First-principles data

compound & symmetry & system & theory & remark & result \\
\hline
InGaBr4 & No. 13 & - & r2SCAN meta-GGA & - & energy of formation -0.9 eV/atom \\
L12 LuAl3 & No. 221 & - & r2SCAN meta-GGA & - & net moment 0.0 μB/atom \\
Ni3In2Se2 & R-3m & - & r2SCAN meta-GGA & - & shear modulus 34 GPa; Young's modulus 90 GPa \\
CaC2 (calcium carbide) & No. 139 & (110) slab & r2SCAN+rVV10 & - & semilocal electron affinity 3.62 eV; semilocal ionisation energy 5.17 eV \\
HfAu2 & I4/mmm & - & DFT (PBEsol) & - & net moment 0.0 μB/atom \\
Mn3Al (110) & No. 225 & - & r2SCAN meta-GGA & - & work function 4.5 eV \\
RbCuO2 & No. 63 & - & r2SCAN meta-GGA & - & shear modulus 16 GPa; Young's modulus 42 GPa \\
PrTaO4 (praseodymium orthotantalate) & No. 14 & - & HSE06 hybrid DFT & 4f levels left out & calculated least direct gap 5.30 eV; calculated band gap with spin-orbit coupling 5.12 eV \\